Simulation summary

| compound | functional | remark | result |
|---|---|---|---|
| Si0.08As0.27Te0.4Se0.25 glass | r2SCAN+rVV10 | a learned potential made the glass | density 4.804 g/cm³; Young's modulus 17.4 GPa; mean coordination 2.47; mean bond length 2.542 Å; formation energy -0.0192 eV/atom |
| amorphous Ge26Ag7Te43Se24 | r2SCAN+rVV10 | a learned potential made the glass | density 5.432 g/cm³; Young's modulus 25.5 GPa; mean coordination 2.98; mean bond length 2.633 Å; formation energy -0.0203 eV/atom |
| 72ZrO2–28PbO glass (mol%) | r2SCAN with HSE06's shift | a learned potential made the glass | calculated Tauc gap 3.83 eV; refractive index at 633 nm 2.237 |
| zirconium lanthanum oxynitride glass (La/(Zr+La) = 0.1, N/(N+O) = 0.5) | r2SCAN+rVV10 | a learned potential made the glass | density 5.671 g/cm³; Young's modulus 138 GPa; mean coordination of the cations 5.92; mean bond length 2.203 Å; formation energy -2.63 eV/atom |